Computed values

formula	symmetry	system	method	computed Eg (direct) [eV]
tetragonal Rb2PdH2	I4/mmm, tetragonal	same cell size and shape as Cs2PdH2	LDA	1.160